First-principles data

| compound | method | lowest optical phonon at the zone centre (negative if imaginary) [cm⁻¹] |
|---|---|---|
| calcite-type VBO₃ | DFT (r2SCAN) | 250.6 |